Simulation summary

PBE run on hcp Pb (P63/mmc), (0001) surface, 14.6 Å film finished: surface energy γ = 0.32 J/m^2; vs measured: Pb (fcc, Fm-3m): mean surface energy = 0.61 J/m² (best value, extrapolated to 0 K)
rev-vdW-DF2 run on Ge2Si (I4/mmm, tetragonal), free-standing 2D crystal, thickness of 3 layers (remark: doubtful) finished: electronic density of states near the Fermi level (within about 0.2 eV) = 0.393 states/eV per atom
PET-OMat-S (machine-learned potential) run on BiTlNa6 (R-3m, rhombohedral), neutral Bi vacancy, 32-atom cell, chemical potentials of the pure elements finished: ΔE_f = 1.59 eV
r²SCAN run on PtPdTe2S2, free-standing 2D crystal finished: valence band maximum below the vacuum level = 5.15 eV
vdW-DF-cx run on CdCl2-type NiI2 (R-3m), neutral I interstitial, 24-atom cell (remark: doubtful) finished: net spin magnetic moment per cell = 0.004 Bohr magnetons, largest local magnetic moment (spin contribution) = 1.114 Bohr magnetons
PBE run on ordered Sb2S0.5SeTe1.5, Br at the Se position (6-fold site) in a sheet, site fraction 1/4 (remark: doubtful) finished: net spin magnetic moment per cell = 0.310 Bohr magnetons, largest local magnetic moment (spin contribution) = 0.018 Bohr magnetons
TPSS run on L12 Sn3La, neutral interstitial La, 32 atoms per supercell finished: electronic density of states near the Fermi level (within about 0.4 eV) = 0.514 states/eV per atom
PBE run on PtCuAl (Ima2), (010) surface, 6.5 Å film finished: electronic density of states near the Fermi level (within about 0.2 eV) = 0.414 states/eV per atom
PBEsol run on ordered Ta0.5Nb0.5Tc, (110) thin film, thickness ~9 Å, Hf replacing the outermost Ta atoms (remark: doubtful) finished: electronic density of states near the Fermi level (within about 0.2 eV) = 0.898 states/eV per atom
MACE-MPA-0 (machine-learned potential) run on ordered AgIn0.5Ga0.5Se2 (C2, monoclinic), neutral antisite Se on the In sublattice, (110) biaxial strain ε = +2.4%, 32-atom cell, relative to the pure elements finished: ΔE_f = 2.57 eV
PBE+D3(BJ) run on Ga6In2Te2SbSe5 (Pm, monoclinic), closely spaced dopants finished: calculated energy gap between occupied and unoccupied states = 0.000 eV
PBEsol run on RuMoWTa (F-43m, cubic) finished: electronic density of states near the Fermi level (within about 0.4 eV) = 0.753 states/eV per atom